Simulation summary

Calculations on the (V(Se) + H(i)) complex in cubic zinc selenide (charge -1, atom: Zn with 1 Zn at 2.44 Å and 3 Se at 2.54 to 2.87 Å, 1.9 Å from the defect) with r²SCAN ΔSCF (remark: such values missed their lab check, which had only other elements) yield an E_B(Zn 2p) − E_B(Zn 2p, perfect crystal) of -0.84 eV, an initial-state contribution to the Zn 2p core-level shift relative to the perfect crystal of -0.73 eV and a final-state contribution to the Zn 2p core-level shift relative to the perfect crystal of -0.11 eV.
With HSE06 ΔSCF on r²SCAN geometries, we obtain for a Zn atom (with a share of the trapped electrons; neighbours O at 1.95, 2.04 and 2.06 Å; nearest metal Zn at 2.46 Å; 1.81 Å from the defect) at an O vacancy (charge 0; the missing O was bonded to 4 Zn; nearest metals Zn at 1.7 Å, Zn at 1.7 Å, Zn at 1.8 Å, Zn at 2.4 Å and Zn at 3.2 Å) in amorphous In-Zn-O with In:Zn = 1:5 (remark: not checked against measurements; a learned potential made the glass) a Zn 2p XPS binding energy shift vs. the mean over Zn atoms in the defect-free film of 0.31 eV.
With HSE06 ΔSCF on r²SCAN geometries, we obtain for a Zn atom (with a share of the trapped electrons; neighbours O at 1.94, 1.97 and 2.01 Å; nearest metal In at 2.88 Å; 4.53 Å from the defect) at interstitial H (charge -1; as a hydroxyl; nearest metals Zn at 2.5 Å, In at 2.7 Å, In at 2.9 Å, In at 2.9 Å and In at 3.1 Å) in amorphous In-Zn-O with In:Zn = 5:1 (remark: not checked against measurements; a learned potential made the glass; it may ionize in a larger cell; metals trap two of the electrons, and in HSE06 such forms are almost never as stable as charge +1; includes a lasting rearrangement of the glass; without the cell's charged background, about 0.2 eV higher per unit of positive charge) a Zn 2p XPS binding energy shift vs. the mean over Zn atoms in the defect-free film of -0.30 eV.
Calculations on a Zn atom (with a share of the trapped electrons; neighbours O at 1.96, 1.99 and 2.08 Å; nearest metal Zn at 2.44 Å; 1.65 Å from the defect) at an O vacancy (charge 0; the missing O was bonded to 3 Zn; nearest metals Zn at 1.5 Å, Zn at 1.7 Å, Zn at 1.7 Å, Zn at 2.9 Å and Zn at 3.2 Å) in amorphous In-Zn oxide (In:Zn = 1:2) with LAK ΔSCF on r²SCAN geometries (remark: not checked against measurements; a learned potential made the glass) yield a Zn 2p XPS binding energy shift vs. the mean over Zn atoms in the defect-free film of 0.06 eV.
Calculations on the nearest metal to an H on metal at an O vacancy holding one H (charge +1) in In-Ga-Zn oxide (amorphous, 3:1:1 metal atomic ratio) with r²SCAN ΔSCF (remark: not checked against measurements; a learned potential made the glass; without the cell's charged background, about 0.2 eV higher per unit of positive charge) yield an avg. ΔBE(Zn 2p) (6 Zn sites, vs. mean Zn BE of the defect-free film) of 0.31 eV, a lowest Zn 2p binding energy shift among 6 Zn sites with respect to the Zn average in the defect-free film of 0.06 eV and a ΔBE(Zn 2p) relative to the Zn mean in the defect-free film (max of 6 Zn sites) of 0.62 eV.
With HSE06 ΔSCF on r²SCAN geometries, we obtain for the metal atom (of those within 4 Å) whose 1s level changes most at an O vacancy (charge +2) in low-density amorphous structure of InGaZnO4 at 5.24 grams per cubic centimetre (remark: not checked against measurements; a learned potential made the glass; without the cell's charged background, about 0.2 eV higher per unit of positive charge; some sites aren't minima in HSE06; most sites include a lasting rearrangement of the glass) an avg. ΔBE(Zn 2p) (21 Zn sites, vs. mean Zn BE of the defect-free film) of 0.63 eV, a lowest Zn 2p binding energy shift among 21 Zn sites with respect to the Zn average in the defect-free film of -0.80 eV, a ΔBE(Zn 2p) relative to the Zn mean in the defect-free film (max of 21 Zn sites) of 1.35 eV and an average Zn 2p binding energy shift of the 12 Zn atoms coordinated by 3 O, with respect to the Zn average in the defect-free film of 0.85 eV.
With HSE06 ΔSCF on r²SCAN geometries, we obtain for a Zn atom (neighbours O at 1.86, 1.98 and 2.02 Å; H at 1.63 Å; nearest metal Ga at 2.90 Å; 1.63 Å from the defect) at interstitial H (charge -1; as H on metal; nearest metals Zn at 1.6 Å, In at 1.9 Å, Ga at 2.5 Å, Ga at 3.0 Å and Ga at 3.4 Å) in In-Ga-Zn oxide (amorphous, 1:1:2 metal atomic ratio) (remark: not checked against measurements; a learned potential made the glass; usually not the lowest form at this charge; includes a lasting rearrangement of the glass; without the cell's charged background, about 0.2 eV higher per unit of positive charge) a Zn 2p XPS binding energy shift vs. the mean over Zn atoms in the defect-free film of -0.19 eV.
With HSE06 ΔSCF on r²SCAN geometries, we obtain for a Zn atom (with a share of the trapped electrons; neighbours O at 1.94, 2.01 and 2.02 Å; nearest metal Ga at 2.44 Å; 1.58 Å from the defect) at an O vacancy holding one H (charge -1; as H on metal; the missing O was bonded to 2 In and 1 Ga; nearest metals Zn at 1.6 Å, Ga at 1.7 Å, In at 2.3 Å, In at 2.5 Å and In at 3.7 Å) in In-Ga-Zn oxide (amorphous, 1:2:1 metal atomic ratio) (remark: not checked against measurements; a learned potential made the glass; metals trap two of the electrons, and in HSE06 such forms are almost never as stable as charge +1; without the cell's charged background, about 0.2 eV higher per unit of positive charge) a Zn 2p XPS binding energy shift vs. the mean over Zn atoms in the defect-free film of -0.37 eV.
Calculations on a Zn atom (with a share of the trapped electrons; neighbours O at 1.95, 1.96 and 2.05 Å; nearest metal Ga at 2.65 Å; 1.91 Å from the defect) at an O vacancy holding one H (charge -1; as H on metal; the missing O was bonded to 1 In, 1 Ga and 2 Zn; nearest metals Ga at 1.5 Å, Zn at 1.9 Å, In at 2.0 Å, Zn at 2.7 Å and Zn at 2.8 Å) in In-Ga-Zn oxide (amorphous, 5:1:6 metal atomic ratio) with r²SCAN ΔSCF (remark: not checked against measurements; a learned potential made the glass; it may ionize in a larger cell; metals trap two of the electrons, and in HSE06 such forms are almost never as stable as charge +1; without the cell's charged background, about 0.2 eV higher per unit of positive charge) yield a Zn 2p XPS binding energy shift vs. the mean over Zn atoms in the defect-free film of 0.29 eV.
With LAK ΔSCF on r²SCAN geometries, we obtain for a Zn atom (neighbours O at 1.93, 2.03 and 2.32 Å; H at 1.62 Å; nearest metal Zn at 2.79 Å; 1.62 Å from the defect) at interstitial H (charge -1; as H on metal; nearest metals Zn at 1.6 Å, Zn at 1.8 Å, Ga at 2.5 Å, Zn at 3.1 Å and Zn at 3.3 Å) in In-Ga-Zn oxide (amorphous, 1:3:6 metal atomic ratio) (remark: not checked against measurements; a learned potential made the glass; usually not the lowest form at this charge; without the cell's charged background, about 0.2 eV higher per unit of positive charge) a Zn 2p XPS binding energy shift vs. the mean over Zn atoms in the defect-free film of 0.32 eV.
With HSE06 ΔSCF on r²SCAN geometries, we obtain for the (Zn(Ga) + F(i)) complex in wurtzite gallium nitride (charge 0, atom: Zn with 3 N at 1.93 to 1.99 Å, 1 F at 1.94 Å and 1 Ga at 2.73 Å, part of the defect) (remark: such values missed their lab check, which had only other elements) a Zn 2p BE shift referenced to the zinc-on-gallium defect with charge -1 of 1.07 eV.
With PBEsol ΔSCF on HSE06 geometries, we obtain for a Zn atom (bonded to 3 O at 1.99 to 2.06 Å and 1 N at 2.00 Å; bonded to the added N; 7.0 Å into the amorphous InGaZn4O7 from the interface) at N on O's site with added H (charge 0; 6.8 Å into the amorphous InGaZn4O7 from the interface) in a stack of amorphous HfO2 on amorphous InGaZn4O7 (remark: atoms' shifts narrowly missed their lab check; one small model of the interface) a Zn 2p BE shift (reference: mean peak position inside the amorphous InGaZn4O7, defect absent) of -0.10 eV, an initial-state contribution to the Zn 2p core-level shift relative to the mean line position inside defect-free amorphous InGaZn4O7 of 0.01 eV and a Zn 2p CLS, screening part (ref. mean line inside defect-free a-InGaZn4O7) of -0.11 eV.
With HSE06 ΔSCF, we obtain for a Zn atom (bonded to 3 O at 1.97 to 2.07 Å and 1 N at 2.00 Å; bonded to the added N; 3.1 Å into the amorphous InGaZn4O7 from the interface) at an O vacancy with added N (charge +4; spin moment 1 μB; 1.7 Å into the amorphous InGaZn4O7 from the interface) in a stack of amorphous Al2O3 film on amorphous InGaZn4O7 (remark: atoms' shifts narrowly missed their lab check; one small model of the interface; the mean of any spin-split line; includes a wider rearrangement of the stack; atoms move off their sites) a Zn 2p binding energy shift with respect to the same atom without the defect of 0.87 eV.
Calculations on a Zn atom (with a share of the trapped electrons; neighbours O at 1.97, 2.09 and 2.22 Å; nearest metal Zn at 2.39 Å; 3.76 Å from the defect) at interstitial H (charge -1; as a hydroxyl; nearest metals Ga at 2.4 Å, Zn at 2.5 Å, Zn at 3.1 Å, Ga at 3.1 Å and Zn at 3.2 Å) in amorphous Ga-Zn-O with Ga:Zn = 2:1 with HSE06 ΔSCF on r²SCAN geometries (remark: not checked against measurements; a learned potential made the glass; it may ionize in a larger cell; metals trap two of the electrons; without the cell's charged background, about 0.2 eV higher per unit of positive charge) yield a Zn 2p XPS binding energy shift vs. the mean over Zn atoms in the defect-free film of -0.40 eV.
Calculations on the (Si(In) + Zn(Ga)) complex in CuAu-type In0.5Ga0.5As (In and Ga in alternate (001) planes (the real alloy is mostly random), charge 0, atom: Zn with 4 As at 2.46 to 2.54 Å, part of the defect) with PBEsol ΔSCF on r²SCAN geometries (remark: such values missed their lab check, which had only other elements; one k-point can split like atoms by about 0.3 eV) yield a Zn 2p BE shift referenced to the zinc-on-gallium defect with charge -1 of 0.25 eV.
With LAK ΔSCF on r²SCAN geometries, we obtain for a Zn atom (neighbours O at 1.92, 2.05 and 2.12 Å; H at 1.63 Å; nearest metal Zn at 2.95 Å; 1.63 Å from the defect) at an O vacancy holding one H (charge +1; as H on metal; the missing O was bonded to 4 Zn; nearest metals Zn at 1.8 Å, Zn at 1.9 Å, Zn at 2.6 Å, Zn at 2.7 Å and Zn at 3.1 Å) in amorphous Ga-Zn oxide (Ga:Zn = 1:5) (remark: not checked against measurements; a learned potential made the glass; without the cell's charged background, about 0.2 eV higher per unit of positive charge) a Zn 2p XPS binding energy shift vs. the mean over Zn atoms in the defect-free film of 0.79 eV.
Calculations on a Zn atom (neighbours O at 1.90, 1.93 and 2.11 Å; H at 1.55 Å; nearest metal Zn at 2.55 Å; 1.55 Å from the defect) at an O vacancy with one H 3.5 Å away (charge -1; as H on metal; the missing O was bonded to 1 In and 3 Zn; the metals nearest to the vacant site are Zn at 1.5 Å, Zn at 2.0 Å, Zn at 2.1 Å, In at 2.1 Å and In at 3.5 Å) in amorphous In-Zn-O with In:Zn = 1:3 with r²SCAN ΔSCF (remark: not checked against measurements; a learned potential made the glass; it may ionize in a larger cell; metals trap two of the electrons, and in HSE06 such forms are almost never as stable as charge +1; without the cell's charged background, about 0.2 eV higher per unit of positive charge) yield a Zn 2p XPS binding energy shift vs. the mean over Zn atoms in the defect-free film of 0.29 eV.
With HSE06 ΔSCF on r²SCAN geometries, we obtain for a Zn atom (neighbours O at 1.95, 1.99 and 2.04 Å; H at 1.64 Å; nearest metal Zn at 2.84 Å; 1.64 Å from the defect) at interstitial H (charge -1; as H on metal; nearest metals Zn at 1.6 Å, Ga at 1.8 Å, Zn at 2.4 Å, Ga at 3.0 Å and Zn at 3.1 Å) in amorphous Ga-Zn-O with Ga:Zn = 1:1 (remark: not checked against measurements; a learned potential made the glass; usually not the lowest form at this charge; without the cell's charged background, about 0.2 eV higher per unit of positive charge) a Zn 2p XPS binding energy shift vs. the mean over Zn atoms in the defect-free film of -0.30 eV.
With PBEsol ΔSCF on r²SCAN geometries, we obtain for the (Zn(Al) + V(N)) complex in 2H-aluminum nitride (charge -2, atom: Zn with 3 N at 2.07 to 2.20 Å and 1 Al at 2.62 Å, part of the defect) (remark: such values missed their lab check, which had only other elements) a Zn 2p BE shift referenced to the zinc-on-aluminum defect with charge -1 of -0.51 eV.
With LAK ΔSCF on r²SCAN geometries, we obtain for the nearest metal to an H on metal at interstitial H (charge -1) in In-Ga-Zn oxide (amorphous, 1:1:4 metal atomic ratio) (remark: not checked against measurements; a learned potential made the glass; without the cell's charged background, about 0.2 eV higher per unit of positive charge; some sites include a lasting rearrangement of the glass; most sites probably have a lower form) a mean Zn 2p binding-energy shift of the 14 sites coordinated by 3 O and 1 H, referenced to the mean for Zn in the defect-free film of 0.12 eV and a mean Zn 2p binding-energy shift of the 3 sites coordinated by 4 O and 1 H, referenced to the mean for Zn in the defect-free film of 0.02 eV.
Calculations on a Zn atom (neighbours O at 1.92, 1.95, 1.98 and 2.04 Å; nearest metal Ga at 2.90 Å) in amorphous Ga-Zn-O with Ga:Zn = 5:1 (defect-free, melt-quenched sample 7) with HSE06 ΔSCF on r²SCAN geometries (remark: not checked against measurements; a learned potential made the glass) yield a Zn 2p XPS binding energy shift vs. the mean over Zn atoms in the defect-free film of 0.13 eV.
Calculations on a Zn atom (bonded to 4 O at 1.92 to 2.07 Å; 3.6 Å from the defect's centre; 1.2 Å into the amorphous HfO2 from the interface) at an O vacancy (charge +2; 2.4 Å into the amorphous InGaZnO4 from the interface) in a stack of amorphous HfO2 on amorphous InGaZnO4 with r²SCAN ΔSCF on HSE06 geometries (remark: atoms' shifts narrowly missed their lab check; one small model of the interface; includes a wider rearrangement of the stack; atoms move off their sites) yield a Zn 2p binding energy shift with respect to the same atom without the defect of 0.38 eV.
Calculations on a Zn atom (neighbours O at 1.98, 2.00, 2.06 and 2.35 Å; H at 1.68 Å; nearest metal Zn at 2.65 Å; 1.68 Å from the defect) at interstitial H (charge -1; as H on metal; nearest metals Zn at 1.7 Å, In at 1.9 Å, Zn at 2.6 Å, In at 3.2 Å and In at 3.3 Å) in In-Ga-Zn oxide (amorphous, 5:1:3 metal atomic ratio) with r²SCAN ΔSCF (remark: not checked against measurements; a learned potential made the glass; usually not the lowest form at this charge; includes a lasting rearrangement of the glass; without the cell's charged background, about 0.2 eV higher per unit of positive charge) yield a Zn 2p XPS binding energy shift vs. the mean over Zn atoms in the defect-free film of 0.18 eV.
Calculations on a Zn atom (neighbours O at 1.87, 1.95 and 2.12 Å; H at 1.71 Å; nearest metal In at 2.88 Å; 1.71 Å from the defect) at an O vacancy holding one H (charge +1; as H on metal; the missing O was bonded to 2 In and 2 Zn; nearest metals Zn at 1.9 Å, In at 2.1 Å, In at 2.2 Å, Zn at 2.3 Å and Zn at 3.0 Å) in amorphous In-Zn-O with In:Zn = 1:1 with HSE06 ΔSCF on r²SCAN geometries (remark: not checked against measurements; a learned potential made the glass; without the cell's charged background, about 0.2 eV higher per unit of positive charge) yield a Zn 2p XPS binding energy shift vs. the mean over Zn atoms in the defect-free film of 0.39 eV.
Calculations on the nearest metal to an H on metal at an O vacancy holding one H (charge -1; with two electrons trapped on metals) in amorphous In-Ga-Zn oxide (In:Ga:Zn = 4:1:1) with LAK ΔSCF on r²SCAN geometries (remark: not checked against measurements; a learned potential made the glass; without the cell's charged background, about 0.2 eV higher per unit of positive charge; most sites may ionize in a larger cell; some sites include a lasting rearrangement of the glass; most sites are probably less stable than at charge +1) yield an avg. ΔBE(Zn 2p) (6 Zn sites, vs. mean Zn BE of the defect-free film) of -0.12 eV, a lowest Zn 2p binding energy shift among 6 Zn sites with respect to the Zn average in the defect-free film of -0.46 eV and a ΔBE(Zn 2p) relative to the Zn mean in the defect-free film (max of 6 Zn sites) of 0.53 eV.
With r²SCAN ΔSCF, we obtain for a Zn atom (neighbours O at 1.82, 1.84 and 1.97 Å; nearest metal Zn at 2.75 Å; 2.13 Å from the defect) at an O vacancy (charge +2; the missing O was bonded to 2 Ga and 2 Zn; nearest metals Zn at 2.1 Å, Ga at 2.5 Å, Ga at 2.6 Å, Ga at 2.6 Å and Zn at 2.7 Å) in amorphous Ga-Zn-O with Ga:Zn = 1:2 (remark: not checked against measurements; a learned potential made the glass; without the cell's charged background, about 0.2 eV higher per unit of positive charge) a Zn 2p XPS binding energy shift vs. the mean over Zn atoms in the defect-free film of 0.13 eV.
With r²SCAN ΔSCF, we obtain for a Zn atom (neighbours O at 1.99, 2.02 and 2.06 Å; H at 1.61 Å; nearest metal Zn at 2.69 Å; 1.61 Å from the defect) at an O vacancy holding one H (charge -1; as H on metal; the missing O was bonded to 2 In and 2 Zn; nearest metals In at 1.4 Å, In at 2.3 Å, Zn at 2.4 Å, Zn at 3.1 Å and Zn at 3.1 Å) in In-Ga-Zn oxide (amorphous, 2:1:3 metal atomic ratio) (remark: not checked against measurements; a learned potential made the glass; it may ionize in a larger cell; metals trap two of the electrons, and in HSE06 such forms are almost never as stable as charge +1; without the cell's charged background, about 0.2 eV higher per unit of positive charge) a Zn 2p XPS binding energy shift vs. the mean over Zn atoms in the defect-free film of 0.29 eV.
Calculations on the (S(O) + Zn(Ga)) complex in β-gallium oxide (charge -1, on the O site with 3 Ga at 1.84 to 1.94 Å and the Ga site with 4 O at 1.84 to 1.87 Å, atom: Zn with 3 O at 1.89 to 1.93 Å and 1 S at 2.21 Å, part of the defect) with HSE06 ΔSCF on r²SCAN geometries (remark: such values missed their lab check, which had only other elements) yield a Zn 2p BE shift referenced to the zinc-on-gallium defect with charge -1 of 0.24 eV.
With PBEsol ΔSCF on HSE06 geometries, we obtain for a Zn atom (bonded to 3 O at 1.84 to 1.99 Å; 4.0 Å from the defect's centre; 0.4 Å into the amorphous InGaZnO4 from the interface) at N on O's site with added H (charge +5; spin moment 1 μB; 3.7 Å into the amorphous InGaZnO4 from the interface) in a stack of amorphous Al2O3 film on amorphous InGaZnO4 (remark: atoms' shifts narrowly missed their lab check; one small model of the interface; the mean of any spin-split line; includes a wider rearrangement of the stack; an unsure alignment; atoms move off their sites) a Zn 2p binding energy shift with respect to the same atom without the defect of 1.81 eV.
With r²SCAN ΔSCF, we obtain for a Zn atom (neighbours O at 1.93, 1.99 and 2.04 Å; H at 1.62 Å; nearest metal Zn at 2.81 Å; 1.62 Å from the defect) at an O vacancy holding one H (charge +1; as H on metal; the missing O was bonded to 2 In and 2 Zn; nearest metals Zn at 1.8 Å, Zn at 2.0 Å, In at 2.1 Å, In at 3.0 Å and In at 3.7 Å) in amorphous In-Zn oxide (In:Zn = 2:1) (remark: not checked against measurements; a learned potential made the glass; includes a lasting rearrangement of the glass; without the cell's charged background, about 0.2 eV higher per unit of positive charge) a Zn 2p XPS binding energy shift vs. the mean over Zn atoms in the defect-free film of 0.48 eV.
Calculations on a Zn atom (neighbours O at 2.03, 2.05, 2.07, 2.29 and 2.31 Å; H at 1.69 Å; nearest metal Zn at 2.77 Å; 1.69 Å from the defect) at an O vacancy holding one H (charge -1; as H on metal; the missing O was bonded to 1 In, 2 Ga and 1 Zn; nearest metals Ga at 1.8 Å, In at 1.9 Å, Ga at 2.3 Å, Zn at 2.3 Å and Ga at 3.5 Å) in In-Ga-Zn oxide (amorphous, 3:2:1 metal atomic ratio) with LAK ΔSCF on r²SCAN geometries (remark: not checked against measurements; a learned potential made the glass; metals trap two of the electrons, and in HSE06 such forms are almost never as stable as charge +1; without the cell's charged background, about 0.2 eV higher per unit of positive charge) yield a Zn 2p XPS binding energy shift vs. the mean over Zn atoms in the defect-free film of -0.12 eV.
Calculations on a Zn atom (neighbours O at 1.92, 1.96, 2.04 and 2.04 Å; nearest metal Ga at 2.89 Å; 2.39 Å from the defect) at an O vacancy (charge +2; the missing O was bonded to 2 In, 1 Ga and 1 Zn; nearest metals Ga at 2.1 Å, Zn at 2.4 Å, In at 2.4 Å, In at 2.7 Å and Ga at 3.0 Å) in In-Ga-Zn oxide (amorphous, 2:1:2 metal atomic ratio) with HSE06 ΔSCF on r²SCAN geometries (remark: not checked against measurements; a learned potential made the glass; includes a lasting rearrangement of the glass; without the cell's charged background, about 0.2 eV higher per unit of positive charge) yield a Zn 2p XPS binding energy shift vs. the mean over Zn atoms in the defect-free film of 0.39 eV.